First-principles data

## CoAs2O6(11-20) surface in P-31m, 9.6 Å thick layer
DFT-r2SCAN results
remark: not the ground state
maximum spin magnetic moment on a single atom: 2.670 μ_B

## Cs2RhF6 in P-3m1
OFR2 results
maximum spin magnetic moment on a single atom: 0.699 μ_B

## MgV2O6 in C2/m, neutral Mg self-interstitial, supercell of 27 atoms
DFT-PBEsol results
remark: doubtful: the result may have an error that comes from the set-up or the analysis
maximum spin magnetic moment on a single atom: 0.463 μ_B

## ZnOsF6 in R-3
DFT-HSE06 results
maximum spin magnetic moment on a single atom: 1.700 μ_B

## V4AgS8(0 0 1) surface in I-4m2, 4.8 Å thick layer
DFT-HSE06 results
maximum spin magnetic moment on a single atom: 1.453 μ_B

## K2Cu3Se4O12 in P-1
r2SCAN+D3(BJ) results
maximum spin magnetic moment on a single atom: 0.709 μ_B

## Cs2HfBrI5 in I4mm, neutral H interstitial, 36-atom cell
SOGGA results
maximum spin magnetic moment on a single atom: 0.217 μ_B

## BN in F-43m, substitutional Mn impurity at the B site, on 1 of 27 sublattice sites
DFT-HSE06 results
remark: doubtful: differences from other cells or methods may come from unequal k-meshes, smearings or other settings
maximum spin magnetic moment on a single atom: 3.522 μ_B